Simulation summary

crystal & symmetry & method & result & expt. \\
\hline
YIn₂Sn & P4/mmm & r²SCAN+rVV10 & modulus of rigidity 24 GPa; elastic modulus (E) 63 GPa & - \\
kesterite-type Ag₂ZnGeS₄ & - & HSE06 & formation enthalpy -0.5 eV per atom & Ag2ZnGeS4 (phase not stated): formation enthalpy -449.2 kJ/mol (298 K) \\